Computed values

cubic Dy$_2$RhAg (Fm$\bar{3}$m, no. 225); r2SCAN; formation energy: -0.62 eV/atom
orthorhombic Ba$_4$Sr$_4$PbFe$_4$Hf$_2$O$_{16}$Br$_6$ (Pmna, no. 53); r²SCAN+U; formation energy: -2.66 eV/atom
monoclinic Li$_2$MgNiO$_4$ (P2/c, no. 13); r2SCAN; formation energy: -1.98 eV/atom
PbNiMn2O6 (R-3); r²SCANh; formation energy: -1.75 eV/atom